Simulation summary

compound	space group	theory	result
La-Ni-Pt-Sn compound La2NiPt4Sn3	P-4m2, no. 115	r2SCAN meta-GGA	electrons per atom (filled shells, La 5d) 2.1; band centre from the Fermi level (filled shells, La 5d) -2.49 eV; electrons per atom (filled shells, La 4f) 0.2; band centre from the Fermi level (filled shells, La 4f) -1.83 eV; electrons per atom (filled shells, Ni 3d) 8.9; band centre from the Fermi level (filled shells, Ni 3d) -1.10 eV
La6As3P2S	C2/m, no. 12	r²SCAN+rVV10	resistivity times mean free path along worst axis 44.2 ×10⁻¹⁶ Ω m²
lanthanum cobalt nitride (La4CoN)	C2/m, no. 12	r²SCAN+rVV10	electrons per atom (filled shells, N 2p) 3.9; band centre from the Fermi level (filled shells, N 2p) -3.24 eV
TiP2Se6	R3	HSE06 hybrid DFT	computed least direct gap 2.00 eV; computed band gap with spin-orbit coupling 1.91 eV